r2SCAN run on CoGaSn (#216) finished: mean energy for a set of vacant lattice sites = 0.36 eV
r2SCAN run on HoFeCo (#74) finished: mean energy for a set of vacant lattice sites = 2.12 eV
r2SCAN run on Mg2IrCu3 (#166) finished: mean energy for a set of vacant lattice sites = 1.55 eV
r2SCAN run on Sc4Mg3Fe (#123) finished: mean energy for a set of vacant lattice sites = 1.52 eV